Computed values

CdZn$_2$Be$_2$Te$_5$ in I-42d / r²SCAN+rVV10 / density 5.58 g/cm^3 / cohesive energy 2.98 eV per atom
Pd3B2 in Pmn21 / r2SCAN / density 9.12 g/cm^3 / decomposition energy (negative if stable) 52 meV per atom / cohesive energy 5.13 eV per atom / electronic DOS g(E$_F$) 0.24 per eV per atom
Y2Si in P-62m / r2SCAN / density 4.48 g/cm^3 / decomposition energy (negative if stable) 35 meV per atom / cohesive energy 4.97 eV per atom / electronic DOS g(E$_F$) 0.35 per eV per atom
PtHfIrO6 in Pca21 / r2SCAN / density 10.91 g/cm^3 / decomposition energy (negative if stable) 69 meV per atom / cohesive energy 5.75 eV per atom
Al$_4$O$_3$ in P2$_1$/m, spin polarization neglected / r2SCAN / density 2.85 g/cm^3 / cohesive energy 5.49 eV per atom / electronic DOS g(E$_F$) 0.117 per eV per atom
Pt$_2$GaSe$_5$F in P-3m1 / r²SCAN+rVV10 / density 7.44 g/cm^3 / decomposition energy (negative if stable) 77 meV per atom / cohesive energy 4.08 eV per atom
ZnMnCrTe$_3$ in R3m / r²SCAN+rVV10 / density 6.09 g/cm^3 / decomposition energy (negative if stable) 126 meV per atom / cohesive energy 3.11 eV per atom / electronic DOS g(E$_F$) 0.41 per eV per atom
Y2PtO5 in Immm / r2SCAN / density 7.12 g/cm^3 / decomposition energy (negative if stable) 319 meV per atom / cohesive energy 5.95 eV per atom / electronic DOS g(E$_F$) 0.34 per eV per atom
BaTiP$_2$ in I-42d / r2SCAN / density 3.69 g/cm^3 / cohesive energy 4.41 eV per atom
ScFePt$_2$ in I4/mmm / r2SCAN / density 13.14 g/cm^3 / decomposition energy (negative if stable) 107 meV per atom / cohesive energy 5.82 eV per atom / electronic DOS g(E$_F$) 0.43 per eV per atom
LuMn4Si2 in P42/mnm / r2SCAN / density 6.95 g/cm^3 / decomposition energy (negative if stable) -9 meV per atom / cohesive energy 4.25 eV per atom / electronic DOS g(E$_F$) 0.49 per eV per atom
La2SiO4 in P1 / r2SCAN / density 5.35 g/cm^3 / decomposition energy (negative if stable) 59 meV per atom / cohesive energy 6.75 eV per atom
Cu3Au-type TiPt$_3$ / r2SCAN / density 17.44 g/cm^3 / decomposition energy (negative if stable) -63 meV per atom / cohesive energy 6.35 eV per atom / electronic DOS g(E$_F$) 0.25 per eV per atom
LaNbSe4 in P21/c / r²SCAN+rVV10 / density 5.98 g/cm^3 / decomposition energy (negative if stable) 91 meV per atom / cohesive energy 5.07 eV per atom / electronic DOS g(E$_F$) 0.07 per eV per atom
perovskite SrRhO$_3$ / PBEsol / density 6.07 g/cm^3 / decomposition energy (negative if stable) 2 meV per atom / electronic DOS g(E$_F$) 0.56 per eV per atom
AgCo$_2$InTe$_6$ in P2$_1$ / r²SCAN+rVV10 / density 6.91 g/cm^3 / decomposition energy (negative if stable) 82 meV per atom / cohesive energy 3.25 eV per atom / electronic DOS g(E$_F$) 0.19 per eV per atom
SnIrS$_4$ in Pm / r²SCAN+rVV10 / density 6.24 g/cm^3 / decomposition energy (negative if stable) 94 meV per atom / cohesive energy 4.33 eV per atom
BaC in C2/m / r2SCAN / density 3.57 g/cm^3 / cohesive energy 4.91 eV per atom / electronic DOS g(E$_F$) 0.643 per eV per atom
Na21CaZr12O35(NO2) in Cm / HSE06 / density 4.03 g/cm^3 / decomposition energy (negative if stable) 48 meV per atom
YCoAl$_4$ in Cmcm / r2SCAN / density 4.16 g/cm^3 / decomposition energy (negative if stable) 29 meV per atom / cohesive energy 4.36 eV per atom / electronic DOS g(E$_F$) 0.33 per eV per atom
WCr$_3$Pt$_4$ in C2/m / r2SCAN / density 15.63 g/cm^3 / decomposition energy (negative if stable) 323 meV per atom / cohesive energy 5.24 eV per atom / electronic DOS g(E$_F$) 0.68 per eV per atom
LaCr$_2$As$_3$ in P6$_3$/mmc / r²SCAN+rVV10 / density 6.43 g/cm^3 / cohesive energy 4.29 eV per atom / electronic DOS g(E$_F$) 0.121 per eV per atom
InAlO$_3$ in C2/m / r²SCAN+rVV10 / density 5.39 g/cm^3 / cohesive energy 5.58 eV per atom
Cr$_2$OsC in R-3m / r2SCAN / density 11.69 g/cm^3 / decomposition energy (negative if stable) 75 meV per atom / cohesive energy 5.61 eV per atom / electronic DOS g(E$_F$) 0.70 per eV per atom